crystal & case & method & remark & increase in resistance-area product over the clean boundary [fΩ m²] & specific resistance [fΩ m²] & 1 − T̄ (T̄ = mean electron transmission probability) [%] & Landauer conductance per unit cross-sectional area [×10¹⁵ S/m²] \\
\hline
Al impurity at the fcc Ir Σ9 (114)[1$\bar{1}$0] symmetric tilt GB & substituting for Ir, 3.19 solute atoms per nm² & LAK + Landauer transport & the same calculation in r2SCAN missed its lab check on pure metals' clean boundaries; a lower structure may exist; may not be converged & 0.119 & 0.688 & 58.1 & 0.8448 \\
Ta at the Σ3 (111)[1-10] symmetric tilt grain boundary (coherent twin) in fcc Rh & substituting for Rh, 1.33 solute atoms per nm² & PBEsol + Landauer transport & the same calculation in r2SCAN missed its lab check on pure metals' clean boundaries; may not be converged & 0.0662 & 0.144 & 24.1 & 1.672 \\
Mo in the Σ = 5 (210) symmetric tilt boundary of fcc Cu, tilt axis [001] & substituting for Cu, 7.0 solute atoms per nm² & r2SCAN + Landauer transport & this method missed its lab check on pure metals' clean boundaries; may not be converged & 0.901 & 1.04 & 54.7 & 0.5248 \\
Mg at the Σ11 (332)[1$\bar{1}$0] symmetric tilt grain boundary in fcc Al & substituting for Al, 0.89 solute atoms per nm² & LAK + Landauer transport & the same calculation in r2SCAN missed its lab check on pure metals' clean boundaries; may not be converged & -0.003 & 0.378 & 34.0 & 0.8988 \\
P at the Σ3 (112) coherent twin (symmetric tilt about [1$\bar{1}$0]) in bcc W & substituting for W, 8.13 solute atoms per nm² & LAK + Landauer transport & the same calculation in r2SCAN missed its lab check on pure metals' clean boundaries; the solute changed the boundary's structure; may not be converged & 1.01 & 2.11 & 60.7 & 0.2874 \\
Ag substituting for Cu at the Σ5 (310)[001] symmetric tilt grain boundary in θ-CuAl2 & 2.2 solute atoms per nm² & LAK + Landauer transport & the same calculation in r2SCAN missed its lab check on pure metals' clean boundaries; may include another fault beside the boundary; may not be converged & 0.003 & 0.527 & 32.4 & 0.6146 \\